Calculated properties

## free-standing (001) slab of polar orthorhombic (Pca21) Hf0.5Zr0.5O2 with 8 cation layers, spontaneous polarization along c, Hf and Zr on alternating atomic planes, 1 F⁻ per 26 Å² added at the positive surface with an equal number of O exchanged for F at the negative one
one-shot HSE06 on r2SCAN+rVV10 orbitals and geometries results
remark: not checked against measurements; the k-mesh can miss a band edge
ionisation energy (polarization's positive face): 7.34 eV
ionisation energy (polarization's negative face): 8.11 eV
electron affinity (polarization's positive face): 2.21 eV
electron affinity (polarization's negative face): 2.98 eV
computed band gap (counting any surface states): 5.1 eV

## m-HfO2 (010) slab in vacuum (P21/c, 12 cation layers), uncovered surfaces
r2SCAN+rVV10 results
remark: not checked against measurements; the k-mesh can miss a band edge
ionisation energy (mean of both faces): 8.26 eV
electron affinity (mean of both faces): 3.98 eV
computed band gap (counting any surface states): 4.3 eV

## a free-standing (101) film of 5 cation layers cut from tetragonal (P42/nmc) ZrO2, indexed on a 3.6 × 3.6 × 5.2 Å cell, with 4 H2O taken up on each face per 45 Å² cell
r2SCAN+rVV10 results
remark: the same calculation in HSE06 missed its lab check; sensitive to the arrangement of H; the k-mesh can miss a band edge
ionisation energy (from the bulk band edge, mean of both faces): 5.87 eV